{"compound": "KN3O10Ti", "space_group": "P2_1, no. 4", "method": "r2SCAN+rVV10", "ρ [g/cm³]": 2.43, "energy above the convex hull of competing phases [meV per atom]": 15, "cohesive energy of the solid [eV/atom]": 4.40}
{"compound": "AlGa3La2N6", "space_group": "P1, no. 1", "method": "r2SCAN", "ρ [g/cm³]": 6.01, "energy above the convex hull of competing phases [meV per atom]": 48, "cohesive energy of the solid [eV/atom]": 5.13}